AgAl₄ (space group I4/mmm), substitutional Pd impurity at the Ag site (PdAg), 1 in 5 by PBEsol => substitution energy E_sub -1.54 eV
Ba₃In₂As₄ (010) (space group C2/m), 8.8 Å film by r2SCAN => theoretical minimum direct band gap 0.718 eV
211 MAX phase Ta₂AlC, substitutional Cd impurity at the Al site (CdAl), 1 in 8 by PBEsol => substitution energy E_sub 1.00 eV
LaPdCuSn₂ (100) (space group P4/nmm), 6.7 Å film by r2SCAN+rVV10 => electronic density of states near the Fermi level (within about 0.2 eV) 0.741 states/eV per atom